Computed values

| crystal | symmetry | theory | volume [Å3/atom] |
|---|---|---|---|
| Sn₂SiO₄ | P2 | r2SCAN+rVV10 | 15 |
| Cu₅MnO₄ | P2₁/c | r2SCAN+U | 12 |
| CoPd9Tl2As2 | Cmm2 | r2SCAN meta-GGA | 16 |
| Nd₂NiPtO₆ | P2₁/c | r2SCAN meta-GGA | 12 |